{"formula": "Ca5PtAg2", "sg": "Pbam", "xc": "r²SCAN", "electric field gradient Vzz at Ag [×10²¹ V/m²]": -1.60, "EFG asymmetry parameter η at the Ag site": 0.66}
{"formula": "hexagonal CoTi3Hf3As2", "sg": "P-62m", "xc": "r²SCAN", "electric field gradient Vzz at Hf [×10²¹ V/m²]": -14.3, "EFG asymmetry parameter η at the Hf site": 0.82, "magnitude of the Hf quadrupole coupling constant [MHz]": 1165, "frequency of the uppermost Hf NQR line [MHz]": 232, "electric field gradient Vzz at Ti [×10²¹ V/m²]": -2.01, "EFG asymmetry parameter η at the Ti site": 0.60}